MACE-MPA-0 (machine-learned potential) predicts that Sn2AuNi3 in P63/mmc has a volume of 17.0 Å³ per atom.
r²SCAN gives Ga2AgPSe2 in I-4m2 (-0.5% biaxial strain in the (001) plane) a volume of 23.1 Å³ per atom.
PET-OMat-S (machine-learned potential) gives Ti4Co3IrBi4 in P-43m a bulk modulus of 126 GPa.
GGA-PBEsol gives Sn2Cd2AsSb3 in C2 a volume of 32.6 Å³ per atom.
TASK gives CH7Ga3O in P-1 (remark: doubtful) a mean electron effective mass of 4.60 electron masses.
HSE predicts that alpha-B in R-3m (+2.4% biaxial strain in the (11-20) plane, other dimensions held) has a calculated smallest direct gap of 2.565 eV, a hole mass (harmonic mean over directions) of 0.285 m_e, an energy relative to the unstrained cell of 14.61 meV/atom and a mean in-plane stress, positive in tension of 13.20 GPa. As measured, B (amorphous) has a smallest direct gap of 1.38 eV (film, from spectral dependence of imaginary permittivity, optical constants). As measured, unstrained B (β-rhombohedral, R-3m) has a hole mass of 1.8 m_e.
PET-OMat-S (machine-learned potential) predicts that Al5PtCo2Ir2 in C2/m has a shear modulus (Hill average) of 71.42 GPa, a Young's modulus (Hill average) of 190.6 GPa, a Poisson's ratio (Hill average) of 0.335, a longitudinal speed of sound in a polycrystal of 5.238 km/s, a transverse speed of sound in a polycrystal of 2.612 km/s and an elastic Debye temperature of 369.2 K.
HISS gives Ni8B3C in P422 (+1.2% biaxial strain in the (110) plane) a density of states within about 0.4 eV of the Fermi level of 0.324 states/eV per atom, an energy relative to the unstrained cell of 3.228 meV/atom and a mean in-plane stress, positive in tension of 5.094 GPa.